Simulation summary

Task: estimate the HSE06 hybrid DFT result for ScZrB$_4$ [P6/mmm, No. 191].
Answer: E$_f$ -1.01 eV per atom